{"formula": "LiPoO2Br", "sg": "P21/m", "xc": "r2SCAN+D3(BJ)-ATM", "formation energy [eV per atom]": -1.44}
{"formula": "Pt₂CoNi₃Cu₆", "sg": "Cm", "xc": "PBEsol", "formation energy [eV per atom]": 0.00}
{"formula": "Mg₂CdO₃", "sg": "P2/m", "xc": "PBEsol", "formation energy [eV per atom]": -2.15}
{"formula": "Ti₅Ni₇", "sg": "P-3m1", "xc": "r2SCAN+rVV10", "remark": "doubtful: it includes the strain energy of another functional's geometry", "formation energy [eV per atom]": -0.34}
{"formula": "MgCd4SeTe4", "sg": "Cm", "xc": "r2SCAN+rVV10", "remark": "doubtful: it includes the strain energy of another functional's geometry", "formation energy [eV per atom]": -0.65}
{"formula": "VWO₅", "sg": "C2/c", "xc": "PBEsol", "formation energy [eV per atom]": -2.26}
{"formula": "AuBiTe", "sg": "P2₁3", "xc": "PET-OMat-S (machine-learned potential)", "formation energy [eV per atom]": -0.08}
{"formula": "Ta7Nb5Cr4", "sg": "P-43m", "xc": "PET-OMat-S (machine-learned potential)", "formation energy [eV per atom]": 0.07}
{"formula": "SrMg₂In₆", "sg": "Immm", "xc": "r2SCAN", "formation energy [eV per atom]": -0.24}
{"formula": "MgTa₂Se₂S₂", "sg": "Pnnm", "xc": "PBEsol", "formation energy [eV per atom]": -1.11}
{"formula": "Y₄Ga₂N", "sg": "I4/mmm", "xc": "LDA", "remark": "doubtful: it includes the strain energy of another functional's geometry", "formation energy [eV per atom]": -0.96}
{"formula": "K2HF", "sg": "R-3m", "xc": "mBEEF", "remark": "doubtful: it includes the strain energy of another functional's geometry", "formation energy [eV per atom]": -1.64}